Computed values

| formula | space group | method | result |
|---|---|---|---|
| ordered LaIr2In0.5Ga1.5 | #115 | r2SCAN | states at the Fermi level 0.39 per eV per atom |
| Rb3Ce3CrSe8 | R-3m | r²SCAN+rVV10 | quadrupole coupling size (Cr) 3.43 MHz; highest NQR line (Cr) 1.71 MHz |